First-principles data

According to PBEsol+DMFT, orthorhombic tantalum vanadium tungsten telluride (TaV2WTe8) (space group Imm2) has a highest long-lived on-site d-electron moment in the paramagnetic (PM) phase of 0.809 μ_B, a max. d-shell μ_inst of 2.031 μ_B and a quasi-particle mass in units of the bare band mass of 1.584.
According to HSE12, TiSi2-type titanium digermanide has a computed band gap Eg of 0.00 eV. Experiment gives TiGe2 (Fddd) a band gap of 0 eV (metallic, no gap).